C interstitial at the asymmetric Σ27 (1 -4 1)/(-11 -4 5) grain boundary in bcc W (θ = 35.4°), site ranked 41 of 77 from the most stable by a learned potential, 0.78 solute atoms per nm² / DFT-r2SCAN / shortest C-W distance 2.06 Å / Bader charge of the C solute -1.64 e / Voronoi volume of the C solute 10.2 Å³